| compound | case | theory | remark | initial-state contribution to the O 1s binding energy shift from the average over O atoms in the defect-free film [eV] | O 1s binding energy shift without final-state effects, relative to the same atom in the absence of the defect [eV] |
|---|---|---|---|---|---|
| InGaZnO4 in the amorphous state | O atom (bonded to 1 In and 2 Ga; 3.97 Å from the defect) at interstitial H (charge -1; as a hydroxyl; nearest metals Ga at 2.5 Å, Ga at 2.5 Å, Ga at 2.8 Å, Ga at 2.9 Å and In at 3.0 Å) | DFT (r2SCAN) | not checked against measurements; a learned potential made the glass; metals trap two of the electrons, and in HSE06 such forms are almost never as stable as charge +1; includes a lasting rearrangement of the glass; without the cell's charged background, about 0.2 eV higher per unit of positive charge; with the core hole its sign may differ | -0.01 | -0.30 |